Calculated properties

LaAgO3 [R-3c] / r²SCAN / formation energy: -1.87 eV/atom